Computed values

crystal	case	theory	distance of the struck atom from its site (at 3.35 fs) [Å]	distance of the struck atom from its site (at 5.15 fs) [Å]	distance of the struck atom from its site (at 7.16 fs) [Å]	distance of the struck atom from its site (at 10.86 fs) [Å]	distance of the struck atom from its site (at 16.69 fs) [Å]	distance of the struck atom from its site (at 24.59 fs) [Å]
silicon nitride	PKA on the Si sublattice, β-Si3N4 type, single 106 eV recoil event from a site 4-fold coordinated by N, 182-atom simulation cell at 0 K, initial velocity tilted ≈3° from [0001] and 31° from head-on with a bonded atom, Si lying 2.9 Å along the initial line of flight and 0.1 Å off it	r²SCAN molecular dynamics	0.87	1.28	1.67	2.11	2.42	2.69